Calculations on the gas-phase dissociation GaMe(Me-amd) → Ga(Me-amd) + CH3 (Me-amd: N,N'-dimethylacetamidinato) with r²SCAN-D4//ωB97X-D3(BJ) (remark: not checked against measurements) yield a bond dissociation energy at 0 K of 1.30 eV.

Calculations on In(NMe2)3 adsorbed on hydroxylated bixbyite In2O3(111), with 3.4 bridging OH per nm² (coverage 0.56 × 10¹⁴ cm⁻², molecular state) with HSE06-D3//r²SCAN+rVV10 (remark: not checked against measurements; counts from the monomer, though the vapour can be largely dimers; at best metastable, as a reacted form is lower in r2SCAN+rVV10; a bond of the surface opens) yield an adsorption energy (negative if bound) of -3.15 eV.

Calculations on gaseous MoO2Me (name: methyldioxomolybdenum) with ωB97X-D3(BJ) yield a Hirshfeld charge on the Mo atom of 0.85 e, a Hirshfeld charge on each O atom of -0.36 e, a Hirshfeld charge on the methyl ligand of -0.13 e, a Hirshfeld spin population on the Mo atom of 0.92, a Hirshfeld spin population on each O atom of 0.03 and a Hirshfeld spin population on the methyl ligand of 0.01.

Calculations on a C atom (in C6H5CoO; bonded to H, 2 C and Co; one of 5 alike) of reacted CoCp(CO)2 (split into C6H5CoO (on Ru) and CO (on Ru)) on bare Ru(0001) (coverage 0.99 per nm²) with RPBE ΔSCF on r²SCAN+rVV10 geometries (remark: its lab check passed, but had no case like this; other products may be lower) yield a core-level C 1s binding energy (from the Fermi level, calibrated to one measured line) of 284.22 eV.

With RPBE//r²SCAN+rVV10, we obtain for the reaction Sn (adatom) + Si (top layer) → Sn (top layer) + Si (adatom) (an adatom's exchange into the top layer) on clean (001) surface of silicon with 2×1 periodicity (2.36 nm² simulation cell) (remark: not checked against measurements; a bare dimer is flat rather than buckled in some state) a reaction energy of 0.26 eV.

With PBE0-D3(BJ), we obtain for the gas-phase reaction Sn(SiH3)Cl3 → Sn(SiH3)Cl2 + Cl a bond dissociation enthalpy at 298 K of 356.0 kJ/mol and a reaction entropy at 298 K and 1 bar of 148 J/(mol K).

With transition-state theory on r²SCAN+rVV10, we obtain for the reaction [C4H9S]* + Hf(OtBu)4 → OtBu* + [C4H9S]Hf(OtBu)3* (Hf(OtBu)4 = tetrakis(tert-butoxo)hafnium) at a full inhibitor layer of butanethiol (bound by BuSH → C4H9S* + ½ H2; 6.1 per nm²), less one molecule per cell, on bare Cu(111) (1.48 nm² cell, gas at 10 Pa) (remark: not checked against measurements; a higher saddle may lie on the way; a surface atom is drawn up, over an unknown barrier; an inhibitor lifts off the surface, over an unknown barrier; an unconfirmed saddle; with estimated vibrations) a log10 of the prefactor of the reaction from the adsorbed state in s⁻¹ (250 °C) of 12.7 and a log10 of the rate constant of the reaction from the adsorbed state in s⁻¹ (250 °C) of -17.8.

Calculations on an O atom (bonded to 4 Zn; 3.11 Å from the defect) at an O vacancy (charge 0; the missing O was bonded to 1 Ga and 3 Zn; nearest metals Zn at 1.5 Å, Ga at 1.6 Å, Zn at 2.2 Å, Zn at 2.6 Å and Zn at 2.8 Å) in amorphous In-Ga-Zn oxide (In:Ga:Zn = 1:1:4) with LAK on r²SCAN geometries (remark: such values missed their lab check; a learned potential made the glass; includes a lasting rearrangement of the glass) yield a quadrupole coupling C_Q of ¹⁷O of 2.53 MHz.

With one-shot HSE06 on r²SCAN+rVV10 orbitals and geometries, we obtain for a substrate-free Hf$_{0.5}$Zr$_{0.5}$O$_{2}$ film with a thickness of 6 cation layers, cut parallel to the (100) plane of the polar Pca21 crystal (polar c axis, alternating Hf and Zr planes, under -3% biaxial strain, clean surfaces) (remark: not checked against measurements; the k-mesh can miss a band edge) an electron affinity (from the bulk band edge, polarization's positive face) of 2.96 eV and an electron affinity (from the bulk band edge, polarization's negative face) of 3.14 eV.

Calculations on an isolated pair of neutral F and Kr atoms (lowest electronic state found, relative to the separate atoms) with scalar-relativistic LDA (remark: not checked against measurements) yield an interaction energy (1 Å apart) of 46.96 eV, an interaction energy (1.1 Å apart) of 28.26 eV, an interaction energy (1.2 Å apart) of 17.28 eV, an interaction energy (1.3 Å apart) of 10.65 eV, an interaction energy (1.4 Å apart) of 6.466 eV and an interaction energy (1.5 Å apart) of 3.719 eV.

With r²SCAN+rVV10, we obtain for H2O adsorbed on a full inhibitor layer of (dimethylamino)trimethylsilane (bound by SiMe3(NMe2) + H* → SiC3H9* + C2H7N; 3.4 per nm²) on a-TiO$_{2}$ slab with 4.1 surface OH per nm² (1.46 nm² periodic slab model) (remark: one patch of a glass that a learned potential made) a shortest distance from the molecule's H to the surface's O of 2.05 Å and a net Bader charge of the adsorbed molecule of -0.01 e.

With DFT-PBEsol, we obtain for the band of the Si-Cl stretch of Cl bonded to Si (mixed with the motion of the slab's own bonds; 2 modes per cell) at the reacting site after the step SiH2Cl2(g) → SiH2Cl* + Cl* (at the two atoms of one dimer (bare Si and bare Si)) on otherwise H-covered Si(001)-2×1 (2.4 nm² cell) (remark: not checked against measurements; the product may have lower forms) an infrared intensity (per cell, field normal to the surface) of 33 km/mol.